Simulation summary

When cubic Laves phase LaPt2 is calculated with GGA-PBEsol, the room-temperature resistivity is 27.6 micro-ohm cm.